First-principles data

Task: estimate the r²SCAN-D4/SMD//B3LYP-D4 result for the hydrolytic cleavage by H3O⁺(aq) of the Si–N bond in Si(NHSiH3)(OSiH3)(OH)-NHSiH3 (a molecular model of SiO_xN_y) (with 3 extra explicit water molecules and 1 M etchant, via an associative route) (remark: this method missed its lab check; ωB97M-V's Si-N barriers are far below those from measured etch rates).
Answer: activation free energy at 25 °C (largest rise from the reactants or any earlier minimum) 50.6 kJ mol⁻¹ and common logarithm of the transition-state theory (TST) rate per bond per second in 1 molar etchant at 25 °C 3.9

Q: What does rev-vdW-DF2 give for Cu(dmap)2 adsorbed on Al-terminated θ-CuAl2(001) precovered with 21.9 Cu per nm² (1.83 nm² cell, dmap: 1-dimethylamino-2-propoxide) (remark: this method missed its lab check on clean surfaces; the surface itself rearranges; a bond is so stretched that an adsorbate may be little more than its pieces; the layer has a lower arrangement that the search missed; the layer is metastable; it binds differently on the clean surface)?
A: The weakening of adsorption relative to the clean surface (positive if weaker) is 0.40 eV.

Task: estimate the r²SCAN+rVV10 result for a free-standing (0001) film of 3 cation layers cut from wurtzite (P63mc) ZnO (2×2 cell, with 2 × (F⁻ added on the positive face and H⁺ added on the negative face) per 36 Å² cell) (remark: the same calculation in HSE06 missed its lab check; sensitive to the arrangement of H; the k-mesh can miss a band edge).
Answer: ionization energy from the bulk VBM at the positive polar surface 6.76 eV and bulk-referenced IP on the negative side of the polarization 4.99 eV

Q: What does HSE06-D3(BJ)//r²SCAN+rVV10 with a ωB97M-V cluster correction give for the etch step (*O)3Si(NH2) + HF(g) → (*O)3SiF + NH3(g) (HF replacing NH2) on α-cristobalite SiO2(101) at a single-silanol coverage of 4.9 groups/nm² (simulation box with 1.63 nm² in-plane area) (remark: r2SCAN+rVV10 missed its lab check on barriers)?
A: The barrier height ΔE‡ above the adsorbed pre-reaction complex is 0.94 eV, the TS energy relative to isolated reactants is 0.22 eV and the reverse barrier height measured from the adsorbed product state is 1.20 eV.